Computed values

Co-Cu compound Co7Cu (Fm-3m, #225) by MACE-MPA-0 (machine-learned potential) → bulk modulus 202 GPa
Sr-Co-Al compound SrCo2Al9 (P6/mmm, #191) by PET-OMat-S (machine-learned potential) → volume 18 Å³/atom
HfOSe (P4/nmm, #129), -0.75% biaxial strain in the (110) plane by PBEsol → energy relative to the unstrained cell 1.740 meV/atom, mean in-plane stress, positive in tension -2.510 GPa
ordered Hg0.4Zn0.6S0.4Se0.6 (Imm2, #44) by Stillinger-Weber (force field) → lowest optical phonon at the zone centre (negative if imaginary) 39.47 cm⁻¹
Lu-Ga-Al compound LuGa2Al2 (I4/mmm, #139), +1% biaxial strain in the (001) plane by CHGNet 0.3.0 (machine-learned potential) → energy relative to the unstrained cell 0.658 meV/atom, mean in-plane stress, positive in tension 0.558 GPa
Nb-W-Ta-Mo compound Nb3W6Ta2Mo (Immm, #71), at 3 GPa by PET-MAD-S 1.6 (machine-learned potential) → volume 16 Å³/atom
Ta-V-Ni compound TaVNi6 (Pmm2, #25), +2.4% biaxial strain in the (010) plane by r2SCAN → longest distance from Ni to its first shell of neighbours 2.696 Å, strain normal to the (010) plane -1.634 %
Ta2W6NbMo (Amm2) by PBEsol → formation energy -0.1 eV/atom